First-principles data

Q: What does r2SCAN give for monoclinic Ca3Ni4Sn2 (C2/m)?
A: The Ca-3d N(E_F) per eV per Ca atom is 0.24, the Ni-3d N(E_F) per eV per Ni atom is 0.66, the Sn-5s N(E_F) per eV per Sn atom is 0.031 and the Sn-5p N(E_F) per eV per Sn atom is 0.55.

Task: estimate the r2SCAN result for Mn3Co2RhAs3 (Amm2) (remark: metallic, and in good metals electrons carry most of the heat).
Answer: ratio of bulk modulus to shear modulus 1.82, v_l 4.98 km s⁻¹, transverse acoustic velocity 2.80 km s⁻¹, Debye velocity 3.12 km s⁻¹, θ_Debye 387 K and minimum lattice thermal conductivity 1.0 W/m·K

Q: What does r2SCAN give for rhombohedral PbZr(BO3)2 (R-3c)?
A: The volume per atom is 12 A^3/atom.

Task: estimate the r2SCAN+rVV10 result for orthorhombic RbZnCl3 (Cmc2_1).
Answer: Rb 4p PDOS per atom integrated over occupied states 6.0, centre of gravity of the occupied Rb 4p states with respect to the top of the valence band -8.59 eV, Zn 3d PDOS per atom integrated over occupied states 10, centre of gravity of the occupied Zn 3d states with respect to the top of the valence band -4.86 eV, Cl 3p PDOS per atom integrated over occupied states 5.7 and centre of gravity of the occupied Cl 3p states with respect to the top of the valence band -1.23 eV

Q: What does r2SCAN give for rhombohedral Ca4ZnTa3N8 (R-3m)?
A: The volume per atom is 12 A^3/atom.

Task: estimate the r2SCAN result for C14 Laves phase EuMg2.
Answer: elastic tensor component C11 57.6 GPa, elastic tensor component C12 14.7 GPa, elastic tensor component C13 13.1 GPa, elastic tensor component C33 62.4 GPa and elastic tensor component C44 18.1 GPa

Q: What does r2SCAN give for Co3RuSb8 (P2/m)?
A: The electronic density of states at the Fermi level N(E_F) is 0.20 per eV per atom.

Q: What does r2SCAN+rVV10 give for orthorhombic CHCl3 (Pnma)?
A: The bulk elastic modulus is 10 GPa.

Task: estimate the r2SCAN result for cubic Dy4MgRh (F-43m).
Answer: volume per atom 27 A^3/atom

Q: What does r2SCAN+SOC give for trigonal SnSb2O6 (P-31m)?
A: The spin splitting of the valence band is 0.00 meV, the spin-splitting coefficient α_VB is 0.00 eV Å, the spin-splitting energy ΔE (CB) is 0.00 meV and the coefficient α of the linear-in-k spin splitting in the conduction band is 0.00 eV Å.

Task: estimate the r2SCAN+rVV10 result for monoclinic C2H3K2O5P (P2_1/c).
Answer: P 3p PDOS per atom integrated over occupied states 1.3, centre of gravity of the occupied P 3p states with respect to the top of the valence band -4.63 eV, O 2p PDOS per atom integrated over occupied states 4.9 and centre of gravity of the occupied O 2p states with respect to the top of the valence band -2.36 eV

Task: estimate the r2SCAN+rVV10 result for triclinic C15H11Cl2N3O2S (P-1).
Answer: effective mass of holes at 3° to the a-axis 6.2 mₑ and m_h* (10° from c*) 37 mₑ

Task: estimate the r2SCAN+rVV10 result for monoclinic Sr2ZnBiP (P2_1/m).
Answer: calculated bandgap energy 0.6 eV

Task: estimate the r2SCAN result for Mg5Ni6Si (Immm).
Answer: real permittivity ε′ at 633 nm -4.7 and imaginary part of the dielectric function at 633 nm 12

Task: estimate the r2SCAN result for monoclinic Ti3MoGa (C2/m).
Answer: electronic density of states at the Fermi level N(E_F) 0.73 per eV per atom

Q: What does r2SCAN+rVV10 give for trigonal ordered Ba0.5Sr0.5AgBi (P-3m1)?
A: The electronic density of states at the Fermi level N(E_F) is 0.006 per eV per atom.

Q: What does r2SCAN+rVV10 shifted to the HSE06 gap give for CsRbIn2I8 (R-3)?
A: The refractive index in the long-wavelength limit is 1.93, the ε_inf is 3.73, the refractive index n (λ = 589 nm) is 2.01, the long-wavelength Δn is 0.028, the refractive-index anisotropy at 589 nm is 0.040 and the Abbe number is 15.

Task: estimate the r2SCAN result for orthorhombic Ba2In5Sn3 (Ibam).
Answer: electronic density of states at the Fermi level N(E_F) 0.35 per eV per atom

Task: estimate the r2SCAN result for tetragonal Ca2Pd3AgAs4 (P-4m2).
Answer: electric field gradient V_zz at Ca 0.62 ×10²¹ V/m², EFG asymmetry parameter η at the Ca site 0.39, modulus of the calcium nuclear quadrupole coupling e²Qq/h 0.615 MHz, maximum calcium nuclear quadrupole resonance (NQR) frequency 0.130 MHz, electric field gradient V_zz at Ag 0.38 ×10²¹ V/m² and EFG asymmetry parameter η at the Ag site 0.00

Task: estimate the r2SCAN+rVV10 result for orthorhombic La3BiTe2 (Immm).
Answer: reflectance at a wavelength of 450 nm 30 %, reflectance at a wavelength of 550 nm 26 %, reflectance at a wavelength of 633 nm 26 % and reflectance at a wavelength of 650 nm 26 %

Task: estimate the r2SCAN result for tetragonal IrCuSn4 (I4_1/amd).
Answer: average interband dielectric loss factor ε″ over the 800–2500 nm band 42

Task: estimate the r2SCAN+rVV10 result for trigonal Ca3Te2S (P-3m1).
Answer: pressure coefficient of the band gap dE_g/dP -66.2 meV/GPa, calculated bandgap volume deformation potential α_V 3.13 eV, calculated volume deformation potential of the minimum direct band gap 1.83 eV and bulk modulus under hydrostatic loading 47.3 GPa

Q: What does r2SCAN give for trigonal RbHgRhF6 (P312)?
A: The Rb 4p PDOS per atom integrated over occupied states is 6.0, the centre of gravity of the occupied Rb 4p states with respect to the top of the valence band is -8.99 eV, the Hg 5d PDOS per atom integrated over occupied states is 9.9, the centre of gravity of the occupied Hg 5d states with respect to the top of the valence band is -5.34 eV, the Rh 4d PDOS per atom integrated over occupied states is 7.0 and the centre of gravity of the occupied Rh 4d states with respect to the top of the valence band is -1.78 eV.

Task: estimate the r2SCAN result for Sc4SnO (C2/c).
Answer: DOS at E_F with SOC 0.38 per eV per atom